Calculated properties

- BiAlO₃ [C2/m, #12]: HSE06+BSE R(589 nm) 17.20 %, 589 nm refractive index 2.417
- CdBaAsF [P4/nmm, #129], [001] axis strained uniaxially by +1.5%: PBEsol+D3(BJ) V/N 22 Å³ per atom